formula; space group; system; functional; calculated bandgap energy [eV]; experiment
Ag₄Au₅Pd; P2/m; -; HSEsol; 0.00; -
C₁₆H₈N₂; P1̄; at 2 GPa; HSE06+D3(BJ); 1.90; -
tetragonal calcium titanium trioxide perovskite; -; -; SCAN+rVV10; 2.75; CaTiO3 (perovskite, Pnma): band gap = 3.56 eV
CoCu₄Pt₅; P4/mmm; -; DFT-r2SCAN; 0.00; -
FeNi₃PdRe₃; P4mm; -; DFT-HSE06; 0.00; -
BeCd₃S₄; P4̄3m; -; TPSSh; 2.49; -
Cl₄H₂Si₂; P2₁/c; +1% uniaxial strain along [001]; LAK; 5.19; -
chalcopyrite CuInS2; I-42d; +1% uniaxial strain along [100]; DFT-HSE06; 1.20; unstrained CuInS2 (I-42d): band gap = 1.53 eV (bulk)
As₃Ga₆P₂Sb; Cm; +3% uniaxial strain along [001]; DFT-HSE06; 0.61; -
monoclinic aluminum orthoniobate; -; +4.5% shear strain between [100] and [010]; DFT-HSE06; 5.19; -
karrooite (MgTi2O5); Cmcm; +1.6% biaxial strain in the (010) plane, other dimensions held; DFT-PBEsol; 2.73; unstrained MgTi2O5 (pseudobrookite, Cmcm): band gap = 3.4 eV
Cr₃IrN; Pm3̄m; -; AM05; 0.00; -